According to HSE, BiMg₂VO₆ (Cmcm) has a theoretical lowest direct bandgap of 4.74 eV, a mass per unit volume of 5.04 g cm⁻³ and a decomposition energy ΔE_d (compound minus competing phases) of 3 meV/atom. When it is measured, the density is 5.093 g/cm³ (single crystal, calculated from X-ray cell, single-crystal X-ray diffraction).
At the r2SCAN+rVV10 level, LaAgTe₂(100) (P2/m) shows a surface formation energy of 0.29 J/m².
At the learned potential, on a structure that it relaxed and DFT didn't level, PbSc₂Se₄(100) (Pnma) shows a ΔE_O* (MLFF energy and relaxation, not DFT-relaxed) of 1.29 eV, a ΔE_S* (MLFF energy and relaxation, not DFT-relaxed) of 0.25 eV and an E_ads(O) − E_ads(S) from an MLIP (MLIP-relaxed structure, no DFT relaxation) of 1.042 eV.
According to HSE06 with spin-orbit coupling where it matters, at 300 K, In₂Ga₄O₉ (P3̄c1) has an electron density-of-states effective mass (HSE06) of 0.24 m_e.
At the r²SCAN level, TiSn₄O₁₀(112) (P1̄) shows an IP of 7.61 eV.
At the r²SCAN level, a Zn self-interstitial in strontium zinc oxide (Pnma) shows a Zn binding energy (one added atom) of -3.57 eV, an insertion voltage V_ins (one Zn atom added) of -1.79 V, a V(host + one Zn atom) − V(host) of 23.5 Å^3 and a difference in total cell magnetic moment (with minus without one interstitial Zn atom) of 0.00 μB.
According to r2SCAN+U, Ni₅O₈(011̄5) (R3̄m) (remark: may be polar) has a surface formation energy of 1.19 J/m².
At the r²SCAN level, sodium cyanate (R3m) shows a theoretical electronic band gap of 5.01 eV.
At the r²SCAN level, YFe (Cmcm) shows an E_form of 0.12 eV per atom.
At the r2SCAN+rVV10 level, Ag₂CdSnSe₂S₂ (C2) shows a mass per unit volume of 5.39 g cm⁻³, a decomposition energy ΔE_d (compound minus competing phases) of 20 meV/atom and a cohesive energy E_c of 3.23 eV per atom.
According to r2SCAN+rVV10, ScAuSi(101̄2) (P6̄m2) has a surface formation energy of 1.65 J/m².
According to r²SCAN, La₄SiO₂(109) (I4/mmm) has a work function φ of 2.69 eV.